Calculated properties

Hf3S3Te2Se [P31m]
functional: LDA (VWN)
remark: doubtful
DOS near E_F (about ±0.2 eV): 0.127 states/eV per atom